Computed values

Q: What does optB86b-vdW give for MoTaS2Te2 (P3m1) (remark: doubtful: it includes the strain energy of another functional's geometry)?
A: The formation energy per atom is -0.65 eV/atom.